| Crystal | Space group | Case | Theory | Energy of formation [eV] |
|---|---|---|---|---|
| NiN₂O₆ | Pa3̄, no. 205 | neutral missing N atom, vs. pure elements, 36 atoms/cell | DFT (PBE) | 2.48 |
| theta-aluminum oxide | - | neutral missing Al atom (4-fold site), supercell size: 30 atoms, chemical potential limit: O-rich | SevenNet-0 (machine-learned potential) | 4.08 |